DFT results

When the (110) surface plane of tetragonal Ca<sub>5</sub>Ga [P4/mmm] (slab thickness = 10.6 Å) is calculated with r2SCAN (remark: doubtful: it includes the strain energy of another functional's geometry), the surface energy σ is 0.54 J/m^2.